## InNiEr (No. 189)
r²SCAN results
ΔH_f: -0.57 eV atom⁻¹

## ScY2N3 (No. 164)
r²SCAN results
ΔH_f: -1.98 eV atom⁻¹